* Mn2NbAl [Fm-3m]: DFT-PBEsol bulk modulus B 208 GPa
* Be2ScCN [P3m1, #156]: DFT-r2SCAN bulk modulus B 201 GPa